PbI2 (plumbous iodide), atomically thin sheet, isotropic in-plane strain of -1%
functional: PBEsol
ionization potential: 6.27 eV